DFT results

compound & space group & case & theory & remark & result \\
\hline
α-cristobalite SiO2(101) surface with 2.4 OSi(CH3)3 and 2.4 OH groups per nm² & - & F atom (bonded to Si of the surface; accepting an H bond from O) of reacted SiF4 (split into CH3F3Si (with CH3 from the slab, with no bond to the surface) and F (on Si)), coverage 0.61 per nm² & HSE06 ΔSCF on r2SCAN+rVV10 geometries & not checked against measurements; one of several forms of this termination; other products may be lower & chemical shift ΔE_b of the fluorine 1s binding energy relative to fluorine bonded to silicon in SiF4 vapour -3.00 eV \\
In/W co-substituted rutile TiO2 (2 In and 1 W per 8 f.u., each replacing one Ti) & - & lowest arrangement found, stress-free, space group Imm2, the ideal rutile cell's axes a ≤ b, single domain at 0 K and fixed strain & PBEsol & the same calculation in r2SCAN+rVV10 missed its lab check; a very soft mode makes the permittivity uncertain along one axis; the cell is polar, so this may be a frozen ferroelectric's response; undoped rutile TiO2 comes out much too soft & lowest principal static dielectric constant 23.6; second-largest principal static dielectric constant 69.9; largest principal component of the total (electronic + ionic) static dielectric tensor 405 \\
reaction Ta(NH)* → Ta* + NH* on N-terminated ε-TaN(10-11) & - & - & optB88-vdW//rev-vdW-DF2 & the same calculation in rev-vdW-DF2 missed its lab check; the saddle has no imaginary mode on a rigid slab; the barrier may be far too high, as the path may not begin at the reactant's lowest pose & activation energy from the adsorbed reactant 1.09 eV \\
P-doped 4H-SiC (P6₃mc, 1.3×10²¹ cm⁻³, 2.78% of Si sites substituted) & - & periodic array of neutral dopants, site beside 4 C (quasi-cubic), at the undoped r2SCAN lattice, site symmetry 3m, no spin-orbit coupling & TASK on r2SCAN geometries & not checked against measurements; another form is close in energy, and other methods may prefer it & E_V(doped) − E_V(undoped) with the host cores aligned -0.042 eV; spectral weight retained by the valence band edge 98 %; fraction of the valence band edge state on phosphorus 0.6 %; CBM energy of the doped crystal relative to the pristine CBM, after alignment at the host cores -0.088 eV; unfolded weight at the conduction band edge E_c 99 %; P contribution to the conduction band minimum 5.0 % \\
surface reaction SiF3CH3_ads → SiF2CH3_ads + F_ads on single-crystal Ir(111) & - & - & harmonic transition-state theory on RPBE//rev-vdW-DF2 & the reactant is unbound in this method, so this means little & log10(k_1/s⁻¹), forward step, T = 200 °C -4.0; log10(k_1/s⁻¹), forward step, T = 300 °C -1.2; log10(k_1/s⁻¹), forward step, T = 400 °C 0.8 \\
4H-SiC & P63mc & N on C's site next to O on C's site, in its lowest form at each charge & HSE06 & not checked against measurements & relaxation volume ΔV_rel of the -1 charge state, Fermi energy at the valence band edge 4.7 Å3; charge-state -1 relaxation volume, Fermi level pinned to the conduction band edge 4.4 Å3; strain derivative of the defect formation energy, dE_f/dε, for biaxial tension in the (001) plane, q = -1, E_F at the VBM -239 meV/%; strain derivative of the defect formation energy for uniaxial stress along [100] (tensile strain positive), charge state -1, E_F at the VBM, minimum over defect orientations -152 meV/%; formation energy change per unit tensile strain under [100] uniaxial stress, highest value over orientations, q = -1, E_F at the valence band maximum -50 meV/% \\
gaseous InMe2(NHMe) & - & name: dimethyl(methylamido)indium & r2SCAN-D4//ωB97X-D3(BJ) & not checked against measurements & vertical ionization energy 7.79 eV; adiabatic ionisation potential (AIP) 7.16 eV; adiabatic electron affinity E_ea 0.34 eV; VDE (anion) 0.98 eV \\
O vacancy near the interface in Hf0.5Zr0.5O2/SiO2/Si(001) & - & 0.9 Å into the amorphous Hf0.5Zr0.5O2 from interface 3, the second interface of SiO2 with Hf0.5Zr0.5O2, at a site bonded to 1 Si + 2 Zr & TASK & one site in one model; includes a wider rearrangement of the stack; not converged with the cell's size; a lower structure may be missing; the same calculation in HSE06 missed its lab check & U_eff (q = +1) -1.95 eV \\
single Bi atom on free-standing ML 1H-MoTe2 with one empty Te column & - & where it lands, in a periodic sheet of 61 atoms & HSE06+rVV10 on r2SCAN+rVV10 geometries & - & highest occupied molecular orbital (HOMO) energy with respect to the vacuum on the atom's side of the sheet -5.12 eV; LUMO energy relative to the vacuum level on the atom's side -4.58 eV \\
one N atom replacing one O atom in amorphous In-Zn oxide (In:Zn atomic ratio 5:1) & - & at an O site originally bonded to Zn at 1.87 Å, Zn at 1.91 Å, In at 2.03 Å, Fermi level at the conduction band minimum, against ½N2 and ½O2 & HISS & a learned potential made the glass; not checked against measurements, and a related check on crystals missed; a single hole may be bound too weakly; one site in one model & energy of formation for charge state 0 4.63 eV \\
the aqueous oxidation of the Ge-H bond of GeH(SiH3)F-H (a cluster model of SiGe) by peracetic acid & - & 3 further explicit waters, etchant at 1 mol/L, multistep oxidation & ωB97M-V/SMD//B3LYP-D4 & this method missed its lab check; probably too high, as this functional overestimates saddles with a long O-O bond & electronic energy of the second transition state relative to the separated reactants (Ge-O forms, H-O forms, Ge-H breaks and O-O breaks) 84.8 kJ/mol \\
oxygen interstitial in a-InGaZnO4 & - & at a site where it rests at charge 0 as a peroxide ion, with O bonded to Ga at 1.88 Å, Zn at 1.98 Å, and O bonded to Zn at 2.02 Å, In at 2.45 Å, Fermi level at the conduction band minimum, against ½O2 & HISS & a learned potential made the glass; not checked against measurements, and a related check on crystals missed; a single hole may be bound too weakly; one site in one model; includes a lasting rearrangement of the glass & energy of formation for charge state -1 -0.54 eV \\
Ca-substituted perovskite SrTiO3 (4 Ca on Sr sites per 8 formula units) & - & one quasi-random cell, (001) film at +2% biaxial strain, space group Pm, pseudocubic axes a ≤ b & r2SCAN+rVV10 & not checked against measurements; the perovskite cell's tilts and polarity may come from its cation order; for one orientation of the dopants; the cell is polar, so this may be a frozen ferroelectric's response; omits the quantum motion that keeps real SrTiO3 non-polar; includes local shifts around the defects & ionic contribution to the polarization based on formal charges 34.4 μC/cm² \\
Cu dissolved interstitially in a-SiCN:H with 39% H & - & charge 0, mean over cells & r2SCAN & the glass is a bond-switching model & atoms-in-molecules charge of Cu in the pre-migration state 0.36 e; total magnetic moment in the initial state of migration 1 μ_B; minimum Cu–neighbour separation at the beginning of the migration path 1.78 Å; elastic strain energy of the glass network at the start of migration 3.28 eV \\
GaN (wurtzite), Zn content 8.33% and Hf content 8.33% of cation sites & - & stress-free, one quasi-random Ga40Zn4Hf4N48 cell & r2SCAN+rVV10 & - & average Born effective charge of N perpendicular to the c axis -2.68 e; Z*_33(N), mean, with axis 3 along c -2.85 e \\
lone Ru adatom on the Zn-alloyed Mo(110) surface, with Zn in 25% of top-layer sites & - & - & transition-state theory on PBEsol with r2SCAN+rVV10's prefactor & not checked against measurements; the added element's arrangement is assumed & per-path rate constant for hopping in the lowest-barrier direction at 25 °C 3.4e-09 s⁻¹; per-path rate constant for hopping in the lowest-barrier direction at 100 °C 4.9e-05 s⁻¹; per-path rate constant for hopping in the lowest-barrier direction at 250 °C 2.7 s⁻¹; per-path rate constant for hopping in the lowest-barrier direction at 400 °C 1200 s⁻¹ \\
isolated neutral O–Ga atom pair & - & lowest electronic state found, relative to the separate atoms & scalar-relativistic PBE0 & not checked against measurements & interaction energy at a separation of 0.4 Å 954.7 eV; interaction energy at a separation of 0.45 Å 670.8 eV; interaction energy at a separation of 0.5 Å 482.6 eV; interaction energy at a separation of 0.6 Å 266.2 eV; interaction energy at a separation of 0.7 Å 156.3 eV; interaction energy at a separation of 0.8 Å 94.39 eV \\
Ag on B's site in free-standing monolayer h-BN & - & - & HSE06 & such sites, shapes and spins missed their lab check & nearest-neighbour Ag–N distance in charge state -1 2.08 Å; Q_B(Ag) at q = -1 0.68 e; net spin magnetic moment (q = -2) 0.0 μ_B; nearest-neighbour Ag–N distance in charge state -2 2.21 Å; Q_B(Ag) at q = -2 0.49 e \\
an N vacancy near the interface of SiO2 on the polar faces of GaN & - & 5.9 Å into the GaN from interface 2, the N face, (000-1), of GaN against SiO2, at a site bonded to 4 Ga & HISS & one site in one model; not converged with the cell's size; an unsure charge correction; the same calculation in HSE06 missed its lab check & U_eff (q = +2) -0.44 eV \\
NH2- and NH-containing a-Si3N4 in a rearranged atomic configuration & - & one impact of a neutral 5 eV H atom, incident along the normal, on a line that passes 1.12 Å from N 4.2 Å below the top and 0.41 Å from Si 5.2 Å below the top, slab at 0 K, depths below the host's highest atom, negative above it & r2SCAN molecular dynamics & the total energy wasn't well conserved; one trajectory, not a mean; a learned potential made the glass & instantaneous slab kinetic energy (t = 12.5 fs) 0.01 eV; instantaneous slab kinetic energy (t = 14.6 fs) 0.02 eV; instantaneous slab kinetic energy (t = 18.1 fs) 0.22 eV; instantaneous slab kinetic energy (t = 23.1 fs) 0.40 eV; instantaneous slab kinetic energy (t = 34.5 fs) 0.33 eV; instantaneous slab kinetic energy (t = 46.3 fs) 0.32 eV \\
YAl3N4 & Cm & Ni on Y's site, an ordered alloy & HSE06 & less sure for a partly filled d or f shell; the host's gap may be too narrow; this method missed its lab check & donor level (0/1+) above E_v 0.54 eV; donor level (0/1+) below E_c 3.20 eV; acceptor level (1-/0) above E_v 1.83 eV; acceptor level (1-/0) below E_c 1.91 eV \\
SiO2 on Si(001) (model 2) & - & Si atom (bonded to 1 H at 1.46 Å and 3 O at 1.61 to 1.62 Å; 2.6 Å into the amorphous SiO2 from the interface) in a stack & r2SCAN ΔSCF on HSE06 geometries & atoms' shifts narrowly missed their lab check; one small model of the interface; the frozen core made Si's shifts 12% too large in test molecules; includes this model's interface dipole & Si 2p core-level shift with respect to the mean binding energy in the silicon interior 3.18 eV \\
CH3CH(CH3)NH2 adsorbed on the Si-terminated CoSi2(111) surface & - & - & detailed balance with unit sticking on RPBE//rev-vdW-DF2 & the same calculation in rev-vdW-DF2 missed its lab check on binding energies & common logarithm of the desorption rate coefficient k_des in s⁻¹ at 200 °C 12.8; common logarithm of the desorption rate coefficient k_des in s⁻¹ at 300 °C 13.5; common logarithm of the desorption rate coefficient k_des in s⁻¹ at 400 °C 13.9 \\
InAs (F-43m) with Zn replacing 3.7% of the In atoms (6.6×10²⁰ cm⁻³) & - & periodic array of neutral dopants, at the undoped r2SCAN+rVV10 lattice, no spin-orbit coupling & TASK on r2SCAN geometries & the same calculation in HSE06 missed its lab check & calculated E_g(doped) − E_g(undoped), taken between host-like band edges 0.002 eV \\
bond-breaking attack of water aided by F⁻ on the Si–Si bond of the Si model cluster Si(OH)3-SiH3 in aqueous solution & - & 3 further explicit waters, etchant at 1 mol/L, associative path & PBE0-D3(BJ)/SMD//B3LYP-D4 & this method missed its lab check & free energy of the product complex with respect to the isolated reactants at 25 °C -90.8 kJ mol⁻¹ \\
removal of one hydrogen atom from an isolated RuHCl molecule to leave RuCl & - & - & PBE0-D3(BJ)//ωB97X-D3(BJ) & not checked against measurements; a ground state's spin is unsure & BDE(0 K) 2.36 eV \\
(CH3)2AlCl adsorbed on the Ge(110) surface with each topmost Ge bonded to a single H & - & coverage 0.74 per nm², intact & r2SCAN+rVV10 & - & energy cost of deforming the surface to its adsorbed geometry 0.04 eV; molecular deformation energy on adsorption 0.11 eV; interaction energy of the strained adsorbate and surface in the distortion/interaction analysis -0.70 eV; nonlocal vdW term of the adsorption energy -0.26 eV \\
amorphous HfO2 with 6.7×10¹⁴ OH/cm² & - & reaction O-H* + HfCl4 → O-HfCl3* + HCl at a full inhibitor layer of hexanethiol (bound by HexSH + OH* → C6H13S* + H2O; 4.2 per nm²), less one molecule per cell,, 1.19 nm² cell & r2SCAN+rVV10 & an unconfirmed saddle; one patch of a glass that a learned potential made & Bader atomic charge of the O atom taking part in the reaction, at the transition state -1.35 e; Bader atomic charge of the H atom taking part in the reaction, at the transition state 0.59 e; Bader atomic charge of the Hf atom taking part in the reaction, at the transition state 2.41 e; Bader atomic charge of the Cl atom taking part in the reaction, at the transition state -0.66 e \\
unmodified ZrO2(-111) in the monoclinic phase & - & ordered monolayer of the amine C18H39N (R-NH2 → RNH2*, R = octadecyl), 4.51 molecules per nm², 2 per cell & BEEF-vdW on rev-vdW-DF2 geometries & this kind of calculation missed its lab check; such changes were mostly too negative & work function shift ΔΦ on coating (vacuum-level step, excluding band bending) -2.43 eV \\
the aqueous equilibrium [Cr(H2O)6]³⁺ + NH3 ⇌ [Cr(NH3)(H2O)5]³⁺ + H2O & - & - & ωB97M-V/SMD//B3LYP-D4 with 12 explicit outer waters & this method missed its lab check; the method's mean absolute error on like measurements is 1.8 log units & common logarithm of the equilibrium binding constant at 25 °C 6.4; standard-state reaction Gibbs free energy (25 °C) -36.5 kJ mol⁻¹ \\
Si_ad on Ca/Si-terminated CaSi(001) (CrB prototype) & - & ideal cut & RPBE + transition-state theory with r2SCAN vibrations & the same calculation in r2SCAN missed its lab check on pure metals' adatoms; a lower path may exist; this ideal face wouldn't be stable in equilibrium & base-10 logarithm of the defect diffusion coefficient (cm²/s) across [100] at 300 °C -14.3 \\
reaction Al(CH3CH(CH3)O)(N(CH3)2)* → Al(N(CH3)2)* + CH3CH(CH3)O* on Al-terminated Al3Ti(110) & - & - & RPBE//rev-vdW-DF2 & - & activation energy from the adsorbed reactant 1.08 eV \\